Computed values

crystal	symmetry	system	functional	remark	result
NbBi2O6	Pbca	at a pressure of 20 GPa	r2SCAN+D3(BJ)-ATM+SOC	-	density of states within about 0.4 eV of the Fermi level 0.331 states/eV per atom
trititanium pentoxide (Ti3O5)	C2/m	-0.5% (100) biaxial strain	GFN1-xTB (tight binding)	-	density of states within about 0.4 eV of the Fermi level 0.852 states/eV per atom; energy relative to the unstrained cell 0.113 meV/atom; mean in-plane stress, positive in tension -1.115 GPa
NbVO4	P2/m	-	PBEsol+U	not the ground state	density of states within about 0.4 eV of the Fermi level 0.340 states/eV per atom; largest spin moment on one atom 1.771 μB
Pt8GeSi3	P2/m	under biaxial strain of +1% in the (001) plane, other dimensions fixed	DFT (LDA)	-	density of states within about 0.4 eV of the Fermi level 0.273 states/eV per atom